With r2SCAN+rVV10 shifted to the HSE06 gap, we obtain for rubidium magnesium bromide (Rb6MgBr8) in Fm-3m a photon energy hν at the 10 per micron onset of direct absorption of 6.46 eV, an α at 589 nm (direct transitions only) of 0.00 per μm and an ideal solar cell efficiency for a 0.5 μm thick absorber with direct absorption only of 0.0 %.
With r2SCAN shifted to the HSE06 gap, we obtain for Cd4B6O13 in I-43m a photon energy hν at the 10 per micron onset of direct absorption of 5.08 eV, an α at 589 nm (direct transitions only) of 0.00 per μm and an ideal solar cell efficiency for a 0.5 μm thick absorber with direct absorption only of 0.0 %.
Calculations on Fr2YAgF6 in Fm-3m with r2SCAN shifted to the HSE06 gap yield a photon energy hν at the 10 per micron onset of direct absorption of 7.92 eV, an α at 589 nm (direct transitions only) of 0.00 per μm and an ideal solar cell efficiency for a 0.5 μm thick absorber with direct absorption only of 0.0 %.
With r2SCAN shifted to the HSE06 gap, we obtain for cubic perovskite PbZrO3 a photon energy hν at the 10 per micron onset of direct absorption of 4.09 eV, an α at 589 nm (direct transitions only) of 0.00 per μm and an ideal solar cell efficiency for a 0.5 μm thick absorber with direct absorption only of 1.3 %.
With r2SCAN+rVV10 shifted to the HSE06 gap, we obtain for C19H20INO3 in P1 a photon energy hν at the 10 per micron onset of direct absorption of 2.03 eV and an ideal solar cell efficiency for a 0.5 μm thick absorber with direct absorption only of 22.6 %.
With r2SCAN shifted to the HSE06 gap, we obtain for SrZnF5 in C2/c a photon energy hν at the 10 per micron onset of direct absorption of 1.60 eV and an ideal solar cell efficiency for a 0.5 μm thick absorber with direct absorption only of 27.5 %.
With r2SCAN shifted to the HSE06 gap, we obtain for cubic BaZrO3 in Pm-3m a photon energy hν at the 10 per micron onset of direct absorption of 5.55 eV, an α at 589 nm (direct transitions only) of 0.00 per μm and an ideal solar cell efficiency for a 0.5 μm thick absorber with direct absorption only of 0.0 %.
With r2SCAN shifted to the HSE06 gap, we obtain for rubidium iridium hydride (Rb3IrH6) in Fm-3m a photon energy hν at the 10 per micron onset of direct absorption of 5.68 eV, an α at 589 nm (direct transitions only) of 0.00 per μm and an ideal solar cell efficiency for a 0.5 μm thick absorber with direct absorption only of 0.0 %.
Calculations on RbAuBrCl2 in C2/m with r2SCAN+rVV10 shifted to the HSE06 gap yield a photon energy hν at the 10 per micron onset of direct absorption of 1.32 eV and an ideal solar cell efficiency for a 0.5 μm thick absorber with direct absorption only of 30.0 %.
Calculations on SrMnPtO6 in P312 with r2SCAN shifted to the HSE06 gap yield a photon energy hν at the 10 per micron onset of direct absorption of 1.28 eV and an ideal solar cell efficiency for a 0.5 μm thick absorber with direct absorption only of 28.4 %.
Calculations on cubic double perovskite Ba2LuBiO6 with r2SCAN shifted to the HSE06 gap yield a photon energy hν at the 10 per micron onset of direct absorption of 4.20 eV, an α at 589 nm (direct transitions only) of 0.00 per μm and an ideal solar cell efficiency for a 0.5 μm thick absorber with direct absorption only of 0.9 %.
Calculations on francium sodium copper fluoride (Fr2NaCuF6) in Fm-3m with r2SCAN shifted to the HSE06 gap yield a photon energy hν at the 10 per micron onset of direct absorption of 4.11 eV, an α at 589 nm (direct transitions only) of 0.00 per μm and an ideal solar cell efficiency for a 0.5 μm thick absorber with direct absorption only of 0.2 %.
Calculations on Rb2Cd2(SO4)3 in P213 with r2SCAN shifted to the HSE06 gap yield a photon energy hν at the 10 per micron onset of direct absorption of 7.59 eV, an α at 589 nm (direct transitions only) of 0.00 per μm and an ideal solar cell efficiency for a 0.5 μm thick absorber with direct absorption only of 0.0 %.
Calculations on francium sodium actinium chloride (Fr2NaAcCl6) in Fm-3m with r2SCAN+rVV10 shifted to the HSE06 gap yield a photon energy hν at the 10 per micron onset of direct absorption of 7.14 eV, an α at 589 nm (direct transitions only) of 0.00 per μm and an ideal solar cell efficiency for a 0.5 μm thick absorber with direct absorption only of 0.0 %.
Calculations on cesium silver lutetium chloride (Cs2AgLuCl6) in Fm-3m with r2SCAN+rVV10 shifted to the HSE06 gap yield a photon energy hν at the 10 per micron onset of direct absorption of 6.10 eV, an α at 589 nm (direct transitions only) of 0.00 per μm and an ideal solar cell efficiency for a 0.5 μm thick absorber with direct absorption only of 0.0 %.
With r2SCAN shifted to the HSE06 gap, we obtain for cesium thallium gallium fluoride (Cs2TlGaF6) in Fm-3m a photon energy hν at the 10 per micron onset of direct absorption of 6.63 eV, an α at 589 nm (direct transitions only) of 0.00 per μm and an ideal solar cell efficiency for a 0.5 μm thick absorber with direct absorption only of 0.0 %.
Calculations on francium palladium fluoride (FrPdF3) in Pm-3m with r2SCAN shifted to the HSE06 gap yield a photon energy hν at the 10 per micron onset of direct absorption of 4.06 eV, an α at 589 nm (direct transitions only) of 0.00 per μm and an ideal solar cell efficiency for a 0.5 μm thick absorber with direct absorption only of 0.0 %.
Calculations on Sr2N2Cl in C2/c with r2SCAN shifted to the HSE06 gap yield a photon energy hν at the 10 per micron onset of direct absorption of 1.27 eV and an ideal solar cell efficiency for a 0.5 μm thick absorber with direct absorption only of 25.7 %.
With r2SCAN+U shifted to the HSE06 gap, we obtain for BaLaCrTiO6 in F-43m a photon energy hν at the 10 per micron onset of direct absorption of 4.16 eV, an α at 589 nm (direct transitions only) of 0.00 per μm and an ideal solar cell efficiency for a 0.5 μm thick absorber with direct absorption only of 0.1 %.
Calculations on Ag3ClF3 in P-1 with r2SCAN shifted to the HSE06 gap yield a photon energy hν at the 10 per micron onset of direct absorption of 1.26 eV and an ideal solar cell efficiency for a 0.5 μm thick absorber with direct absorption only of 29.9 %.
Calculations on cubic Dy2O3 with r2SCAN shifted to the HSE06 gap yield a photon energy hν at the 10 per micron onset of direct absorption of 6.39 eV, an α at 589 nm (direct transitions only) of 0.00 per μm and an ideal solar cell efficiency for a 0.5 μm thick absorber with direct absorption only of 0.0 %.
Calculations on MgCoH3 in Pm-3m with r2SCAN shifted to the HSE06 gap yield a photon energy hν at the 10 per micron onset of direct absorption of 3.66 eV, an α at 589 nm (direct transitions only) of 0.00 per μm and an ideal solar cell efficiency for a 0.5 μm thick absorber with direct absorption only of 0.9 %.
With r2SCAN+rVV10 shifted to the HSE06 gap, we obtain for FrAt2 in C2/m a photon energy hν at the 10 per micron onset of direct absorption of 1.44 eV and an ideal solar cell efficiency for a 0.5 μm thick absorber with direct absorption only of 30.7 %.
With r2SCAN+U+rVV10 shifted to the HSE06 gap, we obtain for rubidium manganese tin chloride (Rb2MnSnCl6) in Fm-3m a photon energy hν at the 10 per micron onset of direct absorption of 4.00 eV, an α at 589 nm (direct transitions only) of 0.00 per μm and an ideal solar cell efficiency for a 0.5 μm thick absorber with direct absorption only of 1.0 %.
With r2SCAN+U shifted to the HSE06 gap, we obtain for CdCoPu2O8 in Cmmm a photon energy hν at the 10 per micron onset of direct absorption of 2.15 eV, an α at 589 nm (direct transitions only) of 0.00 per μm and an ideal solar cell efficiency for a 0.5 μm thick absorber with direct absorption only of 19.0 %.
With r2SCAN shifted to the HSE06 gap, we obtain for bismuth scandium osmium oxide (BiSc2OsO8) in Cmmm a photon energy hν at the 10 per micron onset of direct absorption of 1.29 eV and an ideal solar cell efficiency for a 0.5 μm thick absorber with direct absorption only of 30.4 %.
Calculations on LiSrLaTeO6 in F-43m with r2SCAN shifted to the HSE06 gap yield a photon energy hν at the 10 per micron onset of direct absorption of 5.85 eV, an α at 589 nm (direct transitions only) of 0.00 per μm and an ideal solar cell efficiency for a 0.5 μm thick absorber with direct absorption only of 0.0 %.
Calculations on molybdenum oxide (MoO2) in Fm-3m with r2SCAN+U shifted to the HSE06 gap yield a photon energy hν at the 10 per micron onset of direct absorption of 3.78 eV, an α at 589 nm (direct transitions only) of 0.00 per μm and an ideal solar cell efficiency for a 0.5 μm thick absorber with direct absorption only of 0.6 %.
With r2SCAN shifted to the HSE06 gap, we obtain for palladium hafnium fluoride (PdHfF6) in Fm-3m a photon energy hν at the 10 per micron onset of direct absorption of 4.64 eV, an α at 589 nm (direct transitions only) of 0.00 per μm and an ideal solar cell efficiency for a 0.5 μm thick absorber with direct absorption only of 0.0 %.
With r2SCAN+U+rVV10 shifted to the HSE06 gap, we obtain for rubidium vanadium chloride (Rb6VCl8) in Fm-3m a photon energy hν at the 10 per micron onset of direct absorption of 6.48 eV, an α at 589 nm (direct transitions only) of 0.00 per μm and an ideal solar cell efficiency for a 0.5 μm thick absorber with direct absorption only of 0.0 %.
Calculations on rubidium lithium silver fluoride (Rb2LiAgF6) in Fm-3m with r2SCAN shifted to the HSE06 gap yield a photon energy hν at the 10 per micron onset of direct absorption of 3.03 eV, an α at 589 nm (direct transitions only) of 0.00 per μm and an ideal solar cell efficiency for a 0.5 μm thick absorber with direct absorption only of 5.2 %.
Calculations on GeNTe in C2/m with r2SCAN+rVV10 shifted to the HSE06 gap yield a photon energy hν at the 10 per micron onset of direct absorption of 0.87 eV and an ideal solar cell efficiency for a 0.5 μm thick absorber with direct absorption only of 23.1 %.